{"compound": "TaNpCe2N6", "space_group": "P21/c", "system": "recoil-free γ-ray resonance absorption by neptunium-237", "method": "DFT (r2SCAN)", "isomer shift against NpAl2 (Np) [mm/s]": -56}
{"compound": "Ra4NpN5", "space_group": "I4", "system": "237Np Mössbauer spectrum", "method": "DFT (r2SCAN)", "isomer shift against NpAl2 (Np) [mm/s]": -61}
{"compound": "NpRh2K2Se6", "space_group": "C2/m", "system": "recoil-free γ-ray resonance absorption by neptunium-237", "method": "r2SCAN+rVV10", "isomer shift against NpAl2 (Np) [mm/s]": -2}
{"compound": "Np2CdRb2Se6", "space_group": "C2/m", "system": "recoil-free γ-ray resonance absorption by neptunium-237", "method": "r2SCAN+rVV10", "isomer shift against NpAl2 (Np) [mm/s]": -2}
{"compound": "SnNpHgCl6", "space_group": "P312", "system": "recoil-free γ-ray resonance absorption by neptunium-237", "method": "r2SCAN+rVV10", "isomer shift against NpAl2 (Np) [mm/s]": -3}
{"compound": "VNpKCl6", "space_group": "P-31c", "system": "recoil-free γ-ray resonance absorption by neptunium-237", "method": "DFT (r2SCAN)", "isomer shift against NpAl2 (Np) [mm/s]": 29}
{"compound": "Na2Li2NpO4", "space_group": "C2/m", "system": "237Np Mössbauer spectrum", "method": "DFT (r2SCAN)", "isomer shift against NpAl2 (Np) [mm/s]": -9}
{"compound": "NpSrLiO5", "space_group": "C2/c", "system": "recoil-free γ-ray resonance absorption by neptunium-237", "method": "DFT (r2SCAN)", "isomer shift against NpAl2 (Np) [mm/s]": -84, "quadrupole coupling (Np) [mm/s]": -108.03, "field gradient Vzz (Np) [×10²¹ V/m²]": -55.2, "field gradient's asymmetry (Np)": 0.46}
{"compound": "NpCs4Br7", "space_group": "C2/m", "system": "recoil-free γ-ray resonance absorption by neptunium-237", "method": "DFT (r2SCAN)", "isomer shift against NpAl2 (Np) [mm/s]": 29}
{"compound": "Sr2AcNpN4", "space_group": "P2/m", "system": "237Np Mössbauer spectrum", "method": "DFT (r2SCAN)", "isomer shift against NpAl2 (Np) [mm/s]": -25}
{"compound": "NpSrRa2O6", "space_group": "P21/c", "system": "recoil-free γ-ray resonance absorption by neptunium-237", "method": "DFT (r2SCAN)", "isomer shift against NpAl2 (Np) [mm/s]": -63}
{"compound": "NpSi", "space_group": "Pnma", "system": "recoil-free γ-ray resonance absorption by neptunium-237", "method": "DFT (r2SCAN)", "isomer shift against NpAl2 (Np) [mm/s]": 9}
{"compound": "Li3ScNp2Se6", "space_group": "C2/m", "system": "237Np Mössbauer spectrum", "method": "DFT (r2SCAN)", "isomer shift against NpAl2 (Np) [mm/s]": 22}
{"compound": "TaNpLa2N6", "space_group": "P21/c", "system": "recoil-free γ-ray resonance absorption by neptunium-237", "method": "DFT (r2SCAN)", "isomer shift against NpAl2 (Np) [mm/s]": -74}
{"compound": "Na3Sc2NpS6", "space_group": "C2/m", "system": "237Np Mössbauer spectrum", "method": "DFT (r2SCAN)", "isomer shift against NpAl2 (Np) [mm/s]": 18}
{"compound": "NpRa2S4", "space_group": "Pbam", "system": "recoil-free γ-ray resonance absorption by neptunium-237", "method": "r2SCAN+rVV10", "isomer shift against NpAl2 (Np) [mm/s]": -2}
{"compound": "NpSc3Tl3Se8", "space_group": "R-3m", "system": "recoil-free γ-ray resonance absorption by neptunium-237", "method": "r2SCAN+rVV10", "isomer shift against NpAl2 (Np) [mm/s]": -2}
{"compound": "Am2NpO6", "space_group": "P-3m1", "system": "recoil-free γ-ray resonance absorption by neptunium-237", "method": "DFT (r2SCAN)", "isomer shift against NpAl2 (Np) [mm/s]": -13}
{"compound": "NpBr6Cl", "space_group": "C2/m", "system": "237Np Mössbauer spectrum", "method": "r2SCAN+rVV10", "isomer shift against NpAl2 (Np) [mm/s]": -17}
{"compound": "NpPa6N12", "space_group": "R-3", "system": "recoil-free γ-ray resonance absorption by neptunium-237", "method": "DFT (r2SCAN)", "isomer shift against NpAl2 (Np) [mm/s]": -50}
{"compound": "Np2LiKTe4", "space_group": "Cmcm", "system": "recoil-free γ-ray resonance absorption by neptunium-237", "method": "r2SCAN+rVV10", "isomer shift against NpAl2 (Np) [mm/s]": 25}
{"compound": "NpThNa2N4", "space_group": "P2/m", "system": "recoil-free γ-ray resonance absorption by neptunium-237", "method": "DFT (r2SCAN)", "isomer shift against NpAl2 (Np) [mm/s]": -44}
{"compound": "NpNa2F6", "space_group": "P321", "system": "recoil-free γ-ray resonance absorption by neptunium-237", "method": "DFT (r2SCAN)", "isomer shift against NpAl2 (Np) [mm/s]": -4}
{"compound": "TlNpNbO6", "space_group": "P-31c", "system": "237Np Mössbauer spectrum", "method": "DFT (r2SCAN)", "isomer shift against NpAl2 (Np) [mm/s]": -57}